1. Ni substituting for Si at the Σ5 (210)[001] symmetric tilt grain boundary in fluorite NiSi2, substituting for Si on the boundary plane, one antisite atom per 1.30 nm²: r2SCAN meta-GGA (remark: not checked against measurements) segregation energy from a substitutional site in bulk NiSi2 (negative if bound) 0.08 eV